Computed values

r²SCAN predicts that ScTiPt2 [C2] has a volume per atom of 17.2 A^3/atom.
r²SCAN gives SrCrTiO6 [P-1] a volume per atom of 14.0 A^3/atom.
r²SCAN predicts that Sr2InAlO5 [Pbcm] has a volume per atom of 14.2 A^3/atom.
r²SCAN gives Mn2Be14Al3 [P-6m2] a volume per atom of 9.2 A^3/atom.
revTPSS gives BaFeZnAs2 [P4/nmm] a volume per atom of 21.2 A^3/atom.
r²SCAN+rVV10 gives YBi2SbTe6 [F222] a volume per atom of 35.7 A^3/atom.
r²SCAN gives Cs2GeSi [P-42c] a volume per atom of 40.0 A^3/atom.
HSE06 predicts that Li4SnTe4 [Aea2] has a volume per atom of 30.2 A^3/atom.
r²SCAN+rVV10 gives CsBi2VO6 [P21/m] a volume per atom of 18.1 A^3/atom.
r²SCAN gives Nb2V4O9 [P31] a volume per atom of 10.7 A^3/atom.
r²SCAN predicts that BaGa4O7 [P-31c] has a volume per atom of 12.8 A^3/atom.
r²SCAN predicts that K2LiCrH6 [P-3m1] has a volume per atom of 14.0 A^3/atom.